Calculated properties

r2SCAN+rVV10 run on C₂₄H₂₀Cl₂N₄ [P1̄, #2] finished: Cl 3p PDOS per atom integrated over occupied states = 5.0, mean energy of the filled chlorine 3p states measured from the valence band edge = -3.18 eV
r2SCAN+rVV10 run on PtN₂S₂ [C2/m, #12] finished: Pt 5d PDOS per atom integrated over occupied states = 8.2, mean energy of the filled platinum 5d states measured from the valence band edge = -3.53 eV, N 2p PDOS per atom integrated over occupied states = 3.0, mean energy of the filled nitrogen 2p states measured from the valence band edge = -5.69 eV, S 3p PDOS per atom integrated over occupied states = 4.3, mean energy of the filled sulfur 3p states measured from the valence band edge = -2.76 eV